Relaxed structures from a DFT study of SiH4 adsorbed on Ru/Si-terminated CsCl-type RuSi(110) precovered with 8.2 Cl per nm²

They can include metastable forms and reference structures, such as a clean host or a free molecule. Learned potentials proposed many of the starting structures, and made any amorphous part.

A slab (Cl8H4Ru32Si33), relaxed in rev-vdW-DF2 with the first 32 atoms held:
77
Lattice="10.1525 0 0 -3.3842 9.5719 0 0 0 27.5" pbc="T T F"
Ru 0.846 1.196 6
Si 3.384 1.196 6
Ru 5.922 1.196 6
Si 8.46 1.196 6
Si 0 3.59 6
Ru 2.538 3.59 6
Si 5.076 3.59 6
Ru 7.614 3.59 6
Ru -0.846 5.982 6
Si 1.692 5.982 6
Ru 4.23 5.982 6
Si 6.768 5.982 6
Si -1.692 8.375 6
Ru 0.846 8.375 6
Si 3.384 8.375 6
Ru 5.922 8.375 6
Si 0 0 8.072
Ru 2.538 0 8.072
Si 5.076 0 8.072
Ru 7.614 0 8.072
Ru -0.846 2.393 8.072
Si 1.692 2.393 8.072
Ru 4.23 2.393 8.072
Si 6.768 2.393 8.072
Si -1.692 4.786 8.072
Ru 0.846 4.786 8.072
Si 3.384 4.786 8.072
Ru 5.922 4.786 8.072
Ru -2.538 7.179 8.072
Si 0 7.179 8.072
Ru 2.538 7.179 8.072
Si 5.076 7.179 8.072
Ru 5.892 1.197 10.049
Ru 7.595 3.591 10.029
Ru -0.854 6 10.029
Ru 0.836 8.403 10.049
Ru 0.852 1.174 10.122
Si 3.385 1.196 10.139
Ru 2.56 3.592 10.122
Ru 4.274 5.955 10.084
Ru 5.963 8.344 10.084
Si 3.401 8.364 10.13
Si 8.426 1.24 10.198
Si -0.085 3.65 10.237
Si 5.135 3.591 10.217
Si 1.64 6.001 10.198
Si -1.674 8.319 10.217
Si 6.82 5.946 10.279
Si 1.604 2.456 12.063
Ru 2.56 7.207 12.066
Ru 4.211 9.543 12.066
Si 1.706 9.562 12.084
Ru 4.252 2.357 12.219
Ru 9.199 2.412 12.153
Ru 0.792 4.882 12.153
Ru -0.802 9.561 12.219
Si 0.024 0.029 12.339
Si 3.365 4.753 12.341
Ru 5.9 4.752 12.268
Si 5.144 7.131 12.252
Ru -2.514 7.211 12.269
Si 6.72 2.262 12.893
Si 0.108 7.268 12.894
Si -1.636 4.746 12.959
H 4.182 2.693 13.873
H -1.145 9.514 13.872
Cl 4.127 7.851 14.142
Cl -0.331 1.1 14.273
Si 3.275 1.272 14.268
Cl 2.235 4.731 14.273
Cl 5.522 4.83 14.606
Cl 7.439 7.54 14.606
Cl 6.734 1.788 14.949
Cl 0.559 7.413 14.949
Cl -1.327 4.527 15.016
H 2.248 1.997 15.06
H 4.231 0.598 15.173

A slab (Cl8H4Ru32Si33), relaxed in rev-vdW-DF2 with the first 32 atoms held:
77
Lattice="10.1525 0 0 -3.3842 9.5719 0 0 0 27.5" pbc="T T F"
Ru 0.846 1.196 6
Si 3.384 1.196 6
Ru 5.922 1.196 6
Si 8.46 1.196 6
Si 0 3.59 6
Ru 2.538 3.59 6
Si 5.076 3.59 6
Ru 7.614 3.59 6
Ru -0.846 5.982 6
Si 1.692 5.982 6
Ru 4.23 5.982 6
Si 6.768 5.982 6
Si -1.692 8.375 6
Ru 0.846 8.375 6
Si 3.384 8.375 6
Ru 5.922 8.375 6
Si 0 0 8.072
Ru 2.538 0 8.072
Si 5.076 0 8.072
Ru 7.614 0 8.072
Ru -0.846 2.393 8.072
Si 1.692 2.393 8.072
Ru 4.23 2.393 8.072
Si 6.768 2.393 8.072
Si -1.692 4.786 8.072
Ru 0.846 4.786 8.072
Si 3.384 4.786 8.072
Ru 5.922 4.786 8.072
Ru -2.538 7.179 8.072
Si 0 7.179 8.072
Ru 2.538 7.179 8.072
Si 5.076 7.179 8.072
Ru 0.814 1.199 10.039
Ru 5.901 1.155 10.034
Ru 7.629 3.603 10.02
Ru 4.245 5.958 10.043
Ru 2.502 3.625 10.069
Ru -0.837 6.014 10.073
Ru 5.933 8.373 10.056
Si 3.367 1.248 10.191
Si 8.395 1.224 10.22
Si -0.045 3.556 10.233
Si 5.171 3.57 10.207
Si 1.698 5.974 10.167
Ru 0.902 8.345 10.187
Si 3.429 8.349 10.21
Si -1.709 8.399 10.192
Si 6.778 5.969 10.277
Si -0.009 0.035 12.08
Ru 2.482 0.153 12.112
Ru 4.312 2.391 12.103
Si 3.49 4.743 12.053
Si -0.095 7.143 12.092
Ru 9.221 2.389 12.194
Ru 6.062 4.736 12.209
Ru 2.683 7.018 12.248
Ru 7.574 7.272 12.237
Ru 4.153 9.557 12.171
Si 5.091 0.011 12.312
Ru 0.775 4.762 12.257
Si 1.586 2.348 12.906
Si 6.743 2.346 12.884
Si 8.467 4.704 12.988
Si 5.056 7.092 12.985
H 0.875 4.477 13.896
H 2.528 7.409 13.89
Cl 0.528 9.342 14.226
Si 1.589 6.036 14.269
Cl 3.197 2.832 14.402
Cl 0.067 1.878 14.51
Cl 5.318 5.487 14.523
Cl -2.365 7.789 14.54
Cl 4.715 8.759 14.496
Cl 6.53 2.129 14.975
H 0.502 6.737 14.993
Cl -1.584 4.73 15.087
H 2.489 5.395 15.263

A slab (Cl8H4Ru32Si33), relaxed in rev-vdW-DF2 with the first 32 atoms held:
77
Lattice="10.1525 0 0 -3.3842 9.5719 0 0 0 27.5" pbc="T T F"
Ru 0.846 1.196 6
Si 3.384 1.196 6
Ru 5.922 1.196 6
Si 8.46 1.196 6
Si 0 3.59 6
Ru 2.538 3.59 6
Si 5.076 3.59 6
Ru 7.614 3.59 6
Ru -0.846 5.982 6
Si 1.692 5.982 6
Ru 4.23 5.982 6
Si 6.768 5.982 6
Si -1.692 8.375 6
Ru 0.846 8.375 6
Si 3.384 8.375 6
Ru 5.922 8.375 6
Si 0 0 8.072
Ru 2.538 0 8.072
Si 5.076 0 8.072
Ru 7.614 0 8.072
Ru -0.846 2.393 8.072
Si 1.692 2.393 8.072
Ru 4.23 2.393 8.072
Si 6.768 2.393 8.072
Si -1.692 4.786 8.072
Ru 0.846 4.786 8.072
Si 3.384 4.786 8.072
Ru 5.922 4.786 8.072
Ru -2.538 7.179 8.072
Si 0 7.179 8.072
Ru 2.538 7.179 8.072
Si 5.076 7.179 8.072
Ru 5.929 1.207 10.037
Ru 2.559 3.526 10.048
Ru 7.609 3.654 10.032
Ru 4.208 5.971 10.013
Ru 5.923 8.42 10.029
Si -1.703 8.367 10.132
Ru 0.871 8.377 10.061
Ru 0.762 1.244 10.172
Si 3.455 1.171 10.192
Si 8.414 1.237 10.225
Si 0.01 3.599 10.187
Ru -0.734 5.958 10.158
Si 1.765 5.969 10.221
Si 6.64 6.008 10.191
Si 3.426 8.37 10.227
Si 5.074 3.596 10.291
Ru 7.55 7.203 12.047
Si 1.867 2.399 12.092
Si 8.255 4.809 12.06
Ru -0.841 9.494 12.058
Ru 7.674 0.026 12.188
Ru 9.139 2.595 12.24
Ru 5.748 4.875 12.214
Ru 2.594 7.18 12.175
Si 10.123 0.006 12.323
Ru 4.358 2.255 12.261
Ru 1.051 4.678 12.254
Si -0.017 7.113 12.302
Si 1.629 9.441 12.421
Si 5.121 7.258 12.887
Si 6.801 2.493 13.031
Si 3.384 4.899 13.045
H 0.836 5.129 13.846
H -0.784 2.224 13.88
Cl 1.135 0.251 14.237
Cl -1.275 6.809 14.219
Si 0.128 3.589 14.278
Cl 1.816 8.175 14.37
Cl 6.538 4.164 14.518
Cl 7.267 0.927 14.565
Cl 4.07 1.898 14.593
Cl 5.383 7.478 14.966
H 1.164 2.864 15.052
Cl 3.256 4.973 15.14
H -0.794 4.257 15.232

A slab (Cl8H4Ru32Si33), relaxed in rev-vdW-DF2 with the first 32 atoms held:
77
Lattice="10.1525 0 0 -3.3842 9.5719 0 0 0 27.5" pbc="T T F"
Ru 0.846 1.196 6
Si 3.384 1.196 6
Ru 5.922 1.196 6
Si 8.46 1.196 6
Si 0 3.59 6
Ru 2.538 3.59 6
Si 5.076 3.59 6
Ru 7.614 3.59 6
Ru -0.846 5.982 6
Si 1.692 5.982 6
Ru 4.23 5.982 6
Si 6.768 5.982 6
Si -1.692 8.375 6
Ru 0.846 8.375 6
Si 3.384 8.375 6
Ru 5.922 8.375 6
Si 0 0 8.072
Ru 2.538 0 8.072
Si 5.076 0 8.072
Ru 7.614 0 8.072
Ru -0.846 2.393 8.072
Si 1.692 2.393 8.072
Ru 4.23 2.393 8.072
Si 6.768 2.393 8.072
Si -1.692 4.786 8.072
Ru 0.846 4.786 8.072
Si 3.384 4.786 8.072
Ru 5.922 4.786 8.072
Ru -2.538 7.179 8.072
Si 0 7.179 8.072
Ru 2.538 7.179 8.072
Si 5.076 7.179 8.072
Ru 5.943 1.204 10.014
Ru 0.822 8.366 10.035
Ru 0.888 1.222 10.086
Ru 2.534 3.638 10.064
Si 5.055 3.571 10.117
Ru 7.615 3.607 10.069
Ru -0.873 5.987 10.085
Ru 4.237 6.035 10.081
Ru 5.981 8.384 10.094
Si 3.385 1.128 10.2
Si 8.491 1.193 10.152
Si 0.018 3.621 10.199
Si 1.662 6.016 10.198
Si 6.766 5.976 10.21
Si 3.352 8.407 10.19
Si -1.67 8.364 10.251
Ru 7.615 0.064 12.096
Ru 4.261 2.336 12.064
Si 6.745 2.324 12.077
Ru -0.79 2.399 12.079
Ru 5.85 4.688 12.081
Ru 2.521 7.278 12.114
Si 3.333 4.726 12.191
Ru 0.911 4.814 12.175
Ru 7.582 7.117 12.24
Ru -0.807 9.544 12.217
Si 5.061 7.091 12.327
Si 6.742 9.512 12.333
Si 1.67 2.369 12.425
Si 8.382 4.719 12.378
Si 0.043 7.218 12.525
Si 1.695 9.57 12.862
Cl 4.434 3.852 14.172
Cl 8.985 0.19 14.271
Cl 8.509 3.57 14.323
Cl 3.92 7.02 14.27
Cl 2.026 1.261 14.38
Cl 0.532 6.043 14.396
Cl 7.482 7.016 14.594
Cl 5.231 0.16 14.955
H 1.73 3.846 16.226
H 0.029 2.241 16.895
Si 0.76 3.477 17.298
H -0.21 4.591 17.491
H 1.502 3.226 18.564

A slab (Cl8H4Ru32Si33), relaxed in rev-vdW-DF2 with the first 32 atoms held:
77
Lattice="10.1525 0 0 -3.3842 9.5719 0 0 0 27.5" pbc="T T F"
Ru 0.846 1.196 6
Si 3.384 1.196 6
Ru 5.922 1.196 6
Si 8.46 1.196 6
Si 0 3.59 6
Ru 2.538 3.59 6
Si 5.076 3.59 6
Ru 7.614 3.59 6
Ru -0.846 5.982 6
Si 1.692 5.982 6
Ru 4.23 5.982 6
Si 6.768 5.982 6
Si -1.692 8.375 6
Ru 0.846 8.375 6
Si 3.384 8.375 6
Ru 5.922 8.375 6
Si 0 0 8.072
Ru 2.538 0 8.072
Si 5.076 0 8.072
Ru 7.614 0 8.072
Ru -0.846 2.393 8.072
Si 1.692 2.393 8.072
Ru 4.23 2.393 8.072
Si 6.768 2.393 8.072
Si -1.692 4.786 8.072
Ru 0.846 4.786 8.072
Si 3.384 4.786 8.072
Ru 5.922 4.786 8.072
Ru -2.538 7.179 8.072
Si 0 7.179 8.072
Ru 2.538 7.179 8.072
Si 5.076 7.179 8.072
Ru 5.916 1.189 9.987
Ru 7.636 3.621 10.029
Ru 0.819 8.338 10.049
Ru 0.884 1.208 10.114
Ru 2.522 3.635 10.1
Ru -0.849 5.979 10.112
Ru 4.228 6.022 10.113
Ru 5.971 8.375 10.101
Si 3.43 1.167 10.199
Si 8.419 1.217 10.155
Si -0.008 3.59 10.2
Si 5.109 3.557 10.156
Si 1.678 6.009 10.211
Si 6.772 5.975 10.2
Si -1.662 8.37 10.211
Si 3.341 8.408 10.2
Ru 7.573 0.078 12.083
Ru 4.316 2.379 12.083
Ru 9.242 2.367 12.097
Ru 5.918 4.718 12.097
Ru 2.627 0.02 12.165
Si 8.398 4.696 12.182
Ru 0.818 4.797 12.213
Si 3.279 4.811 12.188
Ru -2.521 7.153 12.215
Si 0.064 7.272 12.217
Ru 2.528 7.269 12.166
Si -3.322 9.479 12.184
Si 1.665 2.433 12.282
Si 5.12 7.167 12.285
Si 6.768 2.394 12.755
Si 5.129 0.073 12.886
Cl 9.237 0.525 14.096
Cl 4.177 4.092 14.106
Cl 2.079 1.409 14.248
Cl 4.03 7.214 14.254
Cl 0.711 4.875 14.558
Cl -2.447 7.066 14.56
Cl 7.029 2.761 14.83
Cl 1.666 9.535 14.984
H -0.294 2.158 16.637
H 1.979 2.904 17.083
Si 0.578 2.898 17.594
H 0.088 4.296 17.741
H 0.543 2.213 18.917

A slab (Cl8H4Ru32Si33), relaxed in rev-vdW-DF2 with the first 32 atoms held:
77
Lattice="10.1525 0 0 -3.3842 9.5719 0 0 0 22.5" pbc="T T F"
Ru 0.846 1.196 6
Si 3.384 1.196 6
Ru 5.922 1.196 6
Si 8.46 1.196 6
Si 0 3.59 6
Ru 2.538 3.59 6
Si 5.076 3.59 6
Ru 7.614 3.59 6
Ru -0.846 5.982 6
Si 1.692 5.982 6
Ru 4.23 5.982 6
Si 6.768 5.982 6
Si -1.692 8.375 6
Ru 0.846 8.375 6
Si 3.384 8.375 6
Ru 5.922 8.375 6
Si 0 0 8.072
Ru 2.538 0 8.072
Si 5.076 0 8.072
Ru 7.614 0 8.072
Ru -0.846 2.393 8.072
Si 1.692 2.393 8.072
Ru 4.23 2.393 8.072
Si 6.768 2.393 8.072
Si -1.692 4.786 8.072
Ru 0.846 4.786 8.072
Si 3.384 4.786 8.072
Ru 5.922 4.786 8.072
Ru -2.538 7.179 8.072
Si 0 7.179 8.072
Ru 2.538 7.179 8.072
Si 5.076 7.179 8.072
Ru 0.844 1.181 10.047
Ru 2.535 3.59 10.017
Ru 4.233 5.99 10.019
Ru 5.919 8.369 10.034
Ru 5.91 1.236 10.105
Ru 7.704 3.545 10.105
Ru -0.82 5.988 10.1
Si 6.778 5.989 10.12
Ru 0.798 8.43 10.074
Si 3.381 8.391 10.116
Si 8.524 1.187 10.249
Si 5.013 3.593 10.174
Si 1.708 5.936 10.172
Si -1.723 8.414 10.247
Si 3.321 1.24 10.263
Si 0.059 3.534 10.264
Ru 5.943 4.796 12.024
Ru 2.547 7.205 12.025
Ru 7.555 7.139 12.105
Si 5.07 7.171 12.067
Ru 4.212 9.514 12.099
Si 4.987 0.028 12.197
Ru 4.191 2.492 12.167
Si -1.635 4.703 12.197
Ru 0.933 4.794 12.166
Ru -0.804 2.342 12.32
Si 6.789 2.376 12.279
Si -0.022 7.186 12.302
Ru -0.86 9.553 12.269
Si 3.453 4.888 12.735
Si 1.768 2.516 12.933
Si 6.645 9.406 12.871
Cl 7.474 5.556 14.141
Cl 2.701 8.937 14.119
H 9.229 2.328 14.167
Cl 5.572 2.508 14.266
Cl 0.469 6.151 14.269
Cl -0.598 9.281 14.602
Cl 3.842 5.461 14.757
Cl 6.267 8.976 14.924
Cl 1.876 2.781 15.032
Si 8.91 2.499 15.701
H 7.559 1.912 15.87
H -1.226 3.966 15.923
H -0.239 1.79 16.516

A slab (Cl8Ru32Si32), relaxed in rev-vdW-DF2 with the first 32 atoms held:
72
Lattice="10.1525 0 0 -3.3842 9.5719 0 0 0 27.5" pbc="T T F"
Ru 0.846 1.196 6
Si 3.384 1.196 6
Ru 5.922 1.196 6
Si 8.46 1.196 6
Si 0 3.59 6
Ru 2.538 3.59 6
Si 5.076 3.59 6
Ru 7.614 3.59 6
Ru -0.846 5.982 6
Si 1.692 5.982 6
Ru 4.23 5.982 6
Si 6.768 5.982 6
Si -1.692 8.375 6
Ru 0.846 8.375 6
Si 3.384 8.375 6
Ru 5.922 8.375 6
Si 0 0 8.072
Ru 2.538 0 8.072
Si 5.076 0 8.072
Ru 7.614 0 8.072
Ru -0.846 2.393 8.072
Si 1.692 2.393 8.072
Ru 4.23 2.393 8.072
Si 6.768 2.393 8.072
Si -1.692 4.786 8.072
Ru 0.846 4.786 8.072
Si 3.384 4.786 8.072
Ru 5.922 4.786 8.072
Ru -2.538 7.179 8.072
Si 0 7.179 8.072
Ru 2.538 7.179 8.072
Si 5.076 7.179 8.072
Ru 0.829 1.202 10.032
Ru 5.891 1.169 10.037
Ru 7.628 3.628 10.036
Ru 5.914 8.388 10.033
Ru 2.566 3.593 10.057
Ru -0.854 5.984 10.111
Ru 4.237 5.955 10.058
Ru 0.841 8.382 10.114
Si 3.375 1.23 10.233
Si 8.387 1.248 10.197
Si 5.135 3.548 10.243
Si 0.02 3.572 10.213
Si 1.719 5.963 10.205
Si 6.736 5.98 10.233
Si -1.71 8.389 10.163
Si 3.408 8.361 10.213
Si 10.092 0.044 12.027
Ru 7.554 0.048 12.135
Ru 9.236 2.436 12.135
Si 3.399 4.774 12.134
Si 0.047 7.143 12.066
Ru 2.446 0.019 12.151
Ru 4.3 2.335 12.203
Ru 0.912 4.673 12.165
Ru 5.999 4.741 12.204
Ru 2.665 7.154 12.165
Ru 7.579 7.255 12.153
Si -1.685 4.795 12.41
Si 1.688 9.563 12.404
Si 1.733 2.384 12.933
Si 6.785 2.377 12.884
Si 5.099 7.138 12.928
Cl -0.448 5.176 14.315
Cl 1.734 8.276 14.312
Cl -1.741 8.412 14.27
Cl 0.125 1.999 14.443
Cl 4.928 8.782 14.443
Cl 3.345 2.583 14.53
Cl 5.445 5.555 14.532
Cl 6.82 2.353 14.995
